Relaxed structures from a DFT study of a kink in the step along [011] on the (100) surface of Rh (Fm-3m); unreconstructed, from the vicinal (29 -5 3) surface with kinks 10.7 Å apart and terraces 9.7 Å wide

They can include metastable forms, forms that only their symmetry keeps from distorting, and reference structures, such as a clean host or a free molecule. Many lattices were held, and may come from another functional.

A slab (96 Rh atoms), relaxed in PBEsol:
96
Lattice="11.003 0 0 0.9709 9.5727 0 0 0 24.1" pbc="T T F"
Rh 5.782 8.188 6.152
Rh 3.233 8.808 6.271
Rh 11.675 9.436 6.388
Rh 8.114 0.501 6.497
Rh 5.511 1.106 6.614
Rh 2.917 1.748 6.73
Rh 0.327 2.382 6.849
Rh 8.744 3.011 6.971
Rh 6.157 3.629 7.087
Rh 3.556 4.266 7.208
Rh 0.958 4.905 7.331
Rh 9.374 5.538 7.453
Rh 6.789 6.193 7.525
Rh 4.19 6.802 7.611
Rh 1.599 7.436 7.739
Rh 10.031 8.079 7.869
Rh 7.475 8.713 8.003
Rh 4.861 9.377 8.198
Rh 1.293 0.445 8.33
Rh 9.714 1.071 8.444
Rh 7.128 1.708 8.564
Rh 4.537 2.355 8.692
Rh 1.949 2.988 8.807
Rh 10.359 3.621 8.931
Rh 7.764 4.254 9.041
Rh 5.178 4.884 9.154
Rh 2.585 5.517 9.278
Rh 10.996 6.15 9.408
Rh 8.405 6.783 9.537
Rh 5.82 7.411 9.673
Rh 3.226 8.039 9.804
Rh 11.641 8.676 9.941
Rh 9.057 9.312 10.071
Rh 5.508 0.384 10.204
Rh 2.917 1.02 10.331
Rh 0.332 1.656 10.463
Rh 8.754 2.278 10.594
Rh 6.168 2.915 10.719
Rh 3.571 3.55 10.845
Rh 0.972 4.177 10.975
Rh 9.377 4.81 11.095
Rh 6.784 5.444 11.209
Rh 4.198 6.075 11.33
Rh 1.609 6.705 11.451
Rh 10.02 7.341 11.577
Rh 7.428 7.983 11.717
Rh 4.841 8.617 11.842
Rh 2.258 9.251 11.973
Rh 9.716 0.322 12.127
Rh 7.133 0.956 12.258
Rh 4.546 1.589 12.383
Rh 1.953 2.231 12.523
Rh 10.365 2.867 12.649
Rh 7.776 3.498 12.77
Rh 5.19 4.129 12.891
Rh 2.597 4.763 13.005
Rh 11.002 5.395 13.125
Rh 8.403 6.022 13.255
Rh 5.806 6.658 13.381
Rh 3.22 7.295 13.506
Rh 11.642 7.917 13.637
Rh 9.056 8.553 13.769
Rh 6.466 9.188 13.896
Rh 2.917 0.261 14.029
Rh 0.333 0.896 14.159
Rh 8.748 1.533 14.296
Rh 6.153 2.162 14.427
Rh 3.569 2.789 14.563
Rh 0.978 3.423 14.692
Rh 9.389 4.056 14.822
Rh 6.796 4.688 14.946
Rh 4.21 5.318 15.059
Rh 1.614 5.952 15.169
Rh 10.025 6.585 15.293
Rh 7.437 7.218 15.408
Rh 4.846 7.865 15.536
Rh 2.26 8.502 15.656
Rh 10.681 9.128 15.77
Rh 7.113 0.196 15.902
Rh 4.499 0.859 16.097
Rh 1.943 1.494 16.231
Rh 10.375 2.136 16.361
Rh 7.784 2.771 16.489
Rh 5.185 3.38 16.575
Rh 2.599 4.035 16.647
Rh 11.016 4.668 16.769
Rh 8.418 5.307 16.892
Rh 5.817 5.944 17.013
Rh 3.229 6.561 17.129
Rh 11.647 7.191 17.251
Rh 9.057 7.825 17.37
Rh 6.463 8.466 17.486
Rh 3.86 9.072 17.603
Rh 0.298 0.137 17.712
Rh 8.741 0.765 17.829
Rh 6.192 1.385 17.948

A slab (73 Rh atoms), relaxed in PBEsol:
73
Lattice="11.003 0 0 0.9709 9.5727 0 0 0 21.2" pbc="T T F"
Rh 8.049 5.894 6.165
Rh 5.5 6.518 6.285
Rh 2.937 7.149 6.401
Rh 11.347 7.783 6.506
Rh 8.743 8.395 6.623
Rh 6.144 9.042 6.753
Rh 2.585 0.112 6.873
Rh 11.004 0.739 6.989
Rh 8.419 1.363 7.109
Rh 5.822 2.001 7.241
Rh 3.231 2.634 7.364
Rh 0.641 3.265 7.481
Rh 9.052 3.921 7.556
Rh 6.459 4.521 7.633
Rh 3.871 5.158 7.758
Rh 1.297 5.8 7.878
Rh 9.744 6.431 8.009
Rh 7.127 7.098 8.208
Rh 4.524 7.745 8.335
Rh 1.943 8.374 8.445
Rh 10.36 9.009 8.56
Rh 6.797 0.084 8.687
Rh 4.205 0.722 8.827
Rh 1.606 1.36 8.955
Rh 10.02 1.991 9.065
Rh 7.441 2.618 9.197
Rh 4.851 3.261 9.327
Rh 2.265 3.889 9.449
Rh 10.684 4.515 9.566
Rh 8.098 5.144 9.702
Rh 5.502 5.772 9.83
Rh 2.915 6.405 9.954
Rh 11.332 7.037 10.069
Rh 8.745 7.679 10.199
Rh 6.145 8.313 10.335
Rh 3.551 8.954 10.473
Rh 0 0 10.6
Rh 8.423 0.618 10.727
Rh 5.829 1.259 10.865
Rh 3.229 1.894 11.001
Rh 0.642 2.536 11.131
Rh 9.059 3.167 11.246
Rh 6.471 3.8 11.37
Rh 3.876 4.429 11.498
Rh 1.29 5.057 11.634
Rh 9.709 5.684 11.751
Rh 7.123 6.311 11.873
Rh 4.533 6.954 12.003
Rh 1.954 7.581 12.135
Rh 10.368 8.213 12.245
Rh 7.769 8.851 12.373
Rh 5.177 9.489 12.513
Rh 1.614 0.564 12.64
Rh 10.031 1.199 12.755
Rh 7.45 1.828 12.865
Rh 4.847 2.475 12.992
Rh 2.23 3.142 13.191
Rh 10.677 3.773 13.322
Rh 8.102 4.414 13.442
Rh 5.514 5.052 13.567
Rh 2.922 5.652 13.644
Rh 11.333 6.308 13.719
Rh 8.743 6.938 13.836
Rh 6.152 7.572 13.959
Rh 3.555 8.21 14.091
Rh 0.969 8.834 14.211
Rh 9.389 9.461 14.327
Rh 5.83 0.531 14.447
Rh 3.231 1.178 14.577
Rh 0.626 1.789 14.694
Rh 9.037 2.424 14.799
Rh 6.474 3.055 14.915
Rh 3.925 3.678 15.035
